At the r2SCAN+rVV10 level, R-3m RbNdS2(10-11) on F-43m AlP(110) shows a work of separation of 0.482 J/m², a shortest distance across of 2.28 Å and an interface dipole of -1.63 eV.
According to r2SCAN+rVV10, rhombohedral SrCN₂(11-20) on tetragonal CuInSe₂(101), coincidence cell 2 has a work of separation of 1.05 J/m², a shortest distance across of 2.17 Å and an interface dipole of -2.10 eV.
According to r2SCAN+rVV10, cubic CoGa(110) on bcc V(110) has a work of separation of 4.64 J/m², a shortest distance across of 2.25 Å and a contact potential of 0.0498 eV.
According to r2SCAN+rVV10, cubic ZrOS(100) on tetragonal ZrO₂(001) has a work of separation of 2.02 J/m², a shortest distance across of 1.98 Å and an interface dipole of 0.0867 eV.
At the r2SCAN+rVV10 level, Fm-3m Au(111) on R-3m KLaO2(10-14), fit 3 (remark: this method failed a lab check: work of separation) shows a work of separation of 0.714 J/m².
At the r2SCAN+rVV10 level, half-Heusler HoNiSb(110) on monoclinic As₂Se₃(010) shows a work of separation of 1.22 J/m², a shortest distance across of 2.36 Å and an interface dipole of -0.850 eV.
According to r2SCAN+rVV10, Pnma IrSi(101) on P21/c Ba3P14(011) (remark: this method failed a lab check: work of separation) has a work of separation of 0.905 J/m².
According to r2SCAN+rVV10, tetragonal TaMoN(001) on cubic Ca(100) has a work of separation of 1.26 J/m², a shortest distance across of 2.40 Å and a contact potential of -0.0281 eV.